Calculated properties

DFT-r2SCAN predicts that an O vacancy near the interface of amorphous SiO2 on rutile SnO2(101) (1.9 Å into the rutile SnO2 from interface 1, total charge 0, reaction: the O vacancy + H2 → 2 H on its cations) (remark: one path at one site in one model; the H2 is bound to the site; not checked against measurements) has an E_a (forward) of 0.12 eV, a reverse energy barrier of 1.49 eV and a reaction energy, ΔE of -1.36 eV.
r2SCAN+rVV10//rev-vdW-DF2 predicts that CO adsorbed on Al-terminated NiAl(100) (remark: the same calculation in rev-vdW-DF2 missed its lab check on binding energies) has an adsorption free energy in the harmonic approximation at 200 °C and 10 Pa of -0.80 eV, an adsorption free energy in the harmonic approximation at 300 °C and 10 Pa of -0.55 eV and an adsorption free energy in the harmonic approximation at 400 °C and 10 Pa of -0.29 eV.
PBEsol on r2SCAN geometries gives vacancy-mediated migration of platinum in Sc-Al compound ScAl in Pm-3m (Al sublattice, paired with V_Al, rich limits at the elemental references or the onset of spontaneous vacancy formation, other compounds not considered) (remark: the same calculation in r2SCAN missed its lab check; the whole cell distorts, so it may depend on the cell's size; an upper bound; diffusion in real samples may be far faster) an activation energy of diffusion with equilibrium vacancies, Sc-rich of 2.93 eV and an activation energy of diffusion with equilibrium vacancies, Al-rich of 3.86 eV.
rev-vdW-DF2 gives an ordered monolayer of the thiol C11H25NS (R-SH → RS* + ½ H2, R = 11-aminoundecyl) on bare Co(0001) (3.81 molecules per nm², 1 per cell) (remark: this kind of calculation missed its lab check; such changes were mostly too negative) a work function shift ΔΦ on coating of -2.06 eV.
HSE06 ΔSCF on r2SCAN geometries gives the vacancy–oxygen complex (VAl–OAs) in zinc blende AlAs (charge -2, atom: As with 3 Al at 2.40 to 2.41 Å, 2.2 Å from the defect) (remark: such values missed their lab check; one k-point can split like atoms by about 0.3 eV) a ΔE_B(As 3d) relative to the perfect crystal of -1.50 eV.
HSE06-D3(BJ)//r2SCAN+rVV10 with a ωB97M-V cluster correction gives the etch step (*Si)2(*SiH)Si(NH2) + HF(g) + HF(g) → (*Si)2SiF(NH2) + *SiH2 + HF(g) (HF breaking the Si-Si dimer bond, with a second HF as the proton's relay) on (NH2 + H)/Si(100)-(2×1) (one pair on each dimer, every NH2 on the same side of the row) (1.18 nm² slab model) (remark: r2SCAN+rVV10 missed its lab check on barriers; a higher saddle may lie on the way; the relay never takes the proton) a ΔE‡ relative to the adsorbed reactants of 2.08 eV, a TS energy relative to isolated reactants of 0.56 eV and a reverse activation energy from an intermediate of 2.55 eV.
r2SCAN ΔSCF on r2SCAN+rVV10 geometries predicts that an F atom (bonded to C, and to Ti of the surface; one of 2 alike) of intact adsorbed CF2 on bare C54-TiSi2(001) (coverage 0.64 per nm²) (remark: its lab check passed, but had no case like this; the thin slab distorts; the surface is metastable, as it has a lower form; at best metastable, as a reacted form is lower) has a F 1s BE (vs. E_F, one-point calibration to experiment) of 686.16 eV.
RPBE gives the Co-Fe compound CoFe in Pm-3m ([100] tensile deformation with full transverse and shear relaxation) (remark: the same calculation in PBEsol missed its lab check; the functionals may not fail in the same way) an ideal tensile strength σ_ideal at the first Cauchy stress maximum of 12.0 GPa.
optB88-vdW//rev-vdW-DF2 predicts that the reaction AlI3* → AlI2* + I* on Al-terminated θ-CuAl2(001) precovered with 2.2 Me-amd per nm² (1.83 nm² cell, Me-amd: N,N'-dimethylacetamidinate) (remark: the same calculation in rev-vdW-DF2 missed its lab check on clean surfaces' barriers; the layer has a lower arrangement that the search missed; the layer rearranges into a higher form than its reference, and a lower one may exist; the clean surface's value is doubtful; the clean surface's cell may differ in width) has a change in apparent activation energy relative to the clean surface, both measured from the gas phase of -0.19 eV.
PBEsol on HSE06 geometries predicts that rhenium replacing silicon (ReSi) in 4H-SiC (4H polytype, charge +1, spin 1, on the quasi-cubic site of Si, about C3v symmetry, nucleus: Re with 4 C at 1.97 to 1.99 Å, part of the defect and with the most spin) (remark: transition-metal guests' couplings missed their lab check; the orbital term is left out, and may be large) has an anisotropic ¹⁸⁷Re hyperfine constant b (A∥ = a + 2b) of 15.3 MHz.
ωB97M-V/SMD//B3LYP-D4 with 12 explicit outer waters plus a DLPNO-CCSD(T) correction found without them predicts that the acid dissociation [Hg(C2HO4)(H2O)5]⁺ ⇌ [Hg(C2O4)(H2O)3] + 2 H2O + H⁺ in water (ligand, in any protonation state: oxalate) (remark: the same calculation in ωB97M-V/SMD missed its lab check; the method's mean absolute error on like measurements is 1.9 log units) has a pKa (25 °C) of -2.3.
RPBE//r2SCAN+rVV10 gives the reaction NH2(surface) + HBr(g) → Br(surface) + NH3(g) on β-Si3N4(10-10) carrying NH2 at 4.5 per nm² and NH at 4.5 per nm², with 1.5 NH2 per nm² converted to Br (A = 1.32 nm² per surface cell) (remark: not checked against measurements) a cumulative average reaction energy up to this coverage, starting from zero of -0.16 eV and a mean ΔE_rxn from 0.8 nm⁻² up to this coverage of -0.11 eV.
DFT-r2SCAN predicts that Ti_Ga near the a-HfO2/a-InGa3Zn2O8 interface (0.5 Å into the amorphous InGa3Zn2O8 from interface 2, at a site bonded to 4 O, Fermi level at the VBM of amorphous InGa3Zn2O8, against hcp Ti and α-Ga) (remark: one site in one model; includes a wider rearrangement of the stack; not converged with the cell's size; not checked against measurements) has an E_f (q = +1) of -5.00 eV.
ωB97M-V//r2SCAN+rVV10 gives the reaction Cu(NH3)* + Br* → Cu vacancy + CuBr(NH3)(g) at a top Cu atom (originally bonded to 3 Br) on CuBr(110) surface (A = 1.78 nm² per surface cell) (remark: not checked against measurements; the whole slab distorted, so it may not be the real surface) an energy cost of releasing the etch product from the surface into the gas phase of 1.95 eV.
r2SCAN+rVV10 predicts that wurtzite AlN with Ga on 16.7% of the cation sites and Y on 16.7% of the cation sites (stress-free, one quasi-random Al32Ga8Y8N48 cell, uniform polarization reversal through the layered hexagonal structure) (remark: not checked against measurements) has an energy barrier for polarization reversal of 261.8 meV per formula unit and a ΔE(reversed − initial), same dopant site occupancy of 1.7 meV per formula unit.
PBE0-D3(BJ)//ωB97X-D3(BJ) gives the gas-phase dissociation W(CO)5(PMe3) → W(CO)4(PMe3) + CO (remark: not checked against measurements) a BDE at 0 K of 2.11 eV.
r2SCAN with half a core hole gives an O atom (neighbours Ga at 1.81 Å (which has 4 O), In at 2.09 Å (6 O), In at 2.14 Å (6 O)) in melt-quenched amorphous InGaZnO4 (quench rate 270 K/ps) (pristine, quenched model 6, 1 eV broadening, energies calibrated against the measured ZnO peak) (remark: not checked against measurements; a learned potential made the glass) an absolute height of the 1st of 2 peaks in the oxygen K-edge absorption spectrum of 1.12 Mb and an O K-edge absorption cross section at the 2nd of 2 peaks of 0.99 Mb.
r2SCAN with semicore states gives an O atom (bonded to 3 In at 2.03 to 2.09 Å) in non-crystalline In2O3 (quenched structure 5, no defects) (remark: such values missed their lab check; a learned potential made the glass) an electric quadrupole coupling constant C_Q of the O-17 nucleus of 4.56 MHz.
ωB97M-V/SMD//B3LYP-D4 with no outer waters gives [Mn(CH2N5)2(H2O)4] dissolved in water (octahedral, sextet, ligand bound by 2 ring N; ligand, in any protonation state: 5-aminotetrazolate) a lowest Wiberg bond order from Mn to the ligand's ring N of 0.20, a highest Wiberg bond order from Mn to the ligand's ring N of 0.21, a lowest Mn–OH2 Wiberg bond index of 0.13 and a maximum Mn–OH₂ Wiberg bond index of 0.14.
RPBE on rescaled r2SCAN geometries predicts that the V_Ti–B complex in titanium nitride (Ti2N) in P4_2/mnm (B adjacent to 1 N) (remark: not checked against measurements) has an interstitial B–vacancy binding energy without zero-point correction (positive = attractive) of 0.18 eV and an energy released when the vacancy captures an interstitial B atom (positive if exothermic, with r²SCAN zero-point correction) of 0.20 eV.
PBEsol on r2SCAN+rVV10 geometries gives a short-circuited Ru(0001)/wurtzite AlN(0001)/Ru(0001) capacitor (8 cation planes thick, hcp Ru strained to fit the film, abrupt single-domain model, with 1/3 H added for each outermost cation at its top interface, polarized toward the top interface) (remark: not checked against measurements; includes any change in the interface's reconstruction) a H incorporation energy at the interface vs. the stoichiometric interface and H2 at 0 K (uncorrected) of -0.42 eV per H added.
ωB97X-D3(BJ) predicts that the gas-phase protolysis Pt(CH3)2Cp(OH) + H2O → Pt(CH3)Cp(OH)2 + CH4 has a r(Pt–C) of the reacting bond in the first reactant of 2.04 Å, a MBO of the reacting Pt–C bond in reactant 1 of 0.93, a net charge on the Pt atom in reactant 1 by Hirshfeld partitioning of 0.53 e, a reacting H-O bond distance in reactant 2 of 0.96 Å and a Mayer bond order of the reacting H-O bond in the second reactant of 1.00.
DFT-r2SCAN gives H_i defect in amorphous In-Sb oxide, cation ratio In:Sb = 5:1 (charge state +1, H forms a hydroxyl on an O with three In neighbours (2.16, 2.19, 2.32 Å), nearest other O 1.79 Å from H) (remark: a learned potential made the glass; this method's wavenumbers just missed their lab check) an O-H stretching vibration wavenumber without anharmonic correction of 3253 cm⁻¹, an O–H distance of 0.990 Å and a net Bader charge of H of 0.62 e.
DD-PBE0 on HSE06 geometries gives the zirconium–titanium complex (ZrAl–TiAl) in wurtzite AlN (charge 0, spin 1, about Cs symmetry, nucleus: Al with 4 N at 1.88 to 1.92 Å, 3.0 Å from the atom with the most spin) (remark: the ground state is unsure) an e²qQ/h of ²⁷Al of 4.12 MHz and a local spin population from Voronoi analysis of 0.010 electrons.
RPBE//rev-vdW-DF2 predicts that SiHI2 on the Ni/Si-terminated (111) surface of NiSi at an initial Cl coverage of 6.9 atoms nm⁻² (lateral cell area: 1.16 nm²) (remark: the same calculation in rev-vdW-DF2 missed its lab check on clean surfaces) has a formation energy w.r.t. HI(g) + SiH4(g) + H2(g) of 0.12 eV.
r2SCAN+rVV10 gives the reaction Se-Se + HCl → Se-Cl + H-Se of one molecule with one Se-Se bond in amorphous As2Se3 (at one 2.33 Å bond picked as typical, with the attacked Se bonded to 1 Se and 1 As, and the leaving Se to 1 Se and 1 As at an angle of 108° to the bond) (remark: not checked against measurements; a learned potential made the glass) a reactant complex energy with respect to the isolated molecule and the empty glass of -0.30 eV.
DFT-r2SCAN predicts that Al on Hf's site next to La on Hf's site in HfO2 in Pca21 (in its lowest form at each charge) (remark: not checked against measurements) has a relaxation volume of the defect with charge -2, electron chemical potential at the VBM of 10.1 Å^3, a relaxation volume for q = -2, E_F at the CBM of 6.6 Å^3, a change in formation energy per unit tensile biaxial strain in the (001) plane for charge state -2 with the Fermi level at the valence band maximum of -167 meV/% and a strain coefficient of the formation energy for uniaxial stress along [100], tension positive, charge state q = -2, E_F = VBM of -8 meV/%.
LAK on r2SCAN geometries predicts that a Ga atom (with a share of the trapped electrons; neighbours O at 1.83, 1.92 and 1.98 Å; nearest metal Ga at 2.47 Å; 1.69 Å from the defect) at an O vacancy (charge 0; the missing O was bonded to 2 Ga; nearest metals Ga at 1.6 Å, Ga at 1.7 Å, Ga at 2.6 Å, In at 3.3 Å and In at 3.5 Å) in amorphous ternary oxide containing indium and gallium in a mole ratio of 1 to 2 (remark: such values missed their lab check; a learned potential made the glass; the sign means little, as η is near 1) has a C_Q (e²qQ/h) of ⁷¹Ga of 26.8 MHz and a η (EFG) of 0.92.
r2SCAN on r2SCAN+rVV10 geometries gives 2H-WS2 (P63/mmc) with Se on 2.08% of the S sites (7.7×10²⁰ cm⁻³) (bulk layered crystal, periodic array of neutral dopants, at the undoped r2SCAN+rVV10 lattice, no spin-orbit coupling) (remark: not checked against measurements) an energy of the conduction valley at 0.25 of the way from K to H relative to the band edge in the undoped host of 0.168 eV and a change in the conduction valley energy at 0.25 of the K→H path relative to the band edge due to doping of 0.022 eV.
rev-vdW-DF2//r2SCAN+rVV10 gives the reaction O-GaEt(OH)* + H2O → O-Ga(OH)2* + C2H6 (co-reactant's ligand exchange; following O-H* + GaEt3 → O-GaEt2* + C2H6 and then O-GaEt2* + H2O → O-GaEt(OH)* + C2H6; the grafted Ga is bonded to one O and one OH of the surface) on α-cristobalite SiO2(101) with 4.9 single silanols per nm² (1.63 nm² cell) (remark: r2SCAN+rVV10 missed its lab check on barriers; a higher saddle may lie on the way) a barrier height ΔE‡ referenced to the adsorbed reactant state of 1.83 eV, a TS energy relative to isolated reactants of 0.91 eV and a reverse activation barrier from an intermediate of 1.68 eV.
HSE06 on r2SCAN geometries gives an O atom (bonded to 2 In and 1 Zn; 3.00 Å from the defect) at interstitial H (charge -1; as a hydroxyl; nearest metals Zn at 2.6 Å, In at 2.7 Å, Ga at 2.8 Å, Zn at 2.8 Å and In at 2.8 Å) in amorphous In-Ga-Zn-O (In:Ga:Zn = 5:1:6) (remark: such values missed their lab check; a learned potential made the glass; it may ionize in a larger cell; metals trap two of the electrons, and in HSE06 such forms are almost never as stable as charge +1) an electric quadrupole coupling constant C_Q of the O-17 nucleus of 3.21 MHz.
ωB97M-V//r2SCAN+rVV10 predicts that the reaction Zn* + 2 Cl* + 2 PEt3(g) → Zn vacancy + ZnCl2(PEt3)2(g) at a top Zn atom (originally bonded to 4 Cl) on δ-ZnCl2 (100) slab (A = 1.82 nm² per surface cell) (remark: not checked against measurements) has an overall reaction energy, normalized per atom removed of 0.24 eV.